DFT results

bare Ru(0001) surface, reaction C4H11OSi* + H2O → SiMe3(OMe) + OH* at a full inhibitor layer of methoxytrimethylsilane (bound by SiMe3(OMe) → SiC4H11O* + ½ H2; 2.5 per nm²), 1.57 nm² cell | RPBE//r2SCAN+rVV10 (remark: r2SCAN+rVV10 missed its lab check on layers' densities and losses; some of the layer's molecules broke further as it was packed) | ΔETS (vs. separated reactants) 0.84 eV | reaction energy to the adsorbed products, relative to the separated reactants 0.15 eV | energy of the separated products relative to the separated reactants -1.00 eV | reaction energy between isolated reactants and isolated products, surface annealed -1.23 eV | desorption energy E_des of the gas-phase product -1.15 eV
amorphous Si3N4 with 4.3×10¹⁴ cm⁻² NH2 and 4.3×10¹⁴ cm⁻² NH, reaction Ru(tmm)(CO)3 → Ru(tmm)(CO)2* + CO (Ru(tmm)(CO)3 = tricarbonyl(trimethylenemethane)ruthenium) at a full inhibitor layer of methanesulfonic acid (bound by MeSO3H + NH2* → CH3SO3* + NH3; 3.4 per nm²), less one molecule per cell,, 1.16 nm² cell | rev-vdW-DF2//r2SCAN+rVV10 (remark: not checked against measurements; an unconfirmed saddle; its edge-sharing tetrahedra may be unusually reactive; one patch of a glass that a learned potential made; the slab has a lower form) | ΔETS (vs. separated reactants) 1.43 eV | energy barrier with respect to the adsorbed state 2.02 eV | shift of the transition-state energy by the inhibitor, inhibited less uninhibited surface, each at its best site 0.45 eV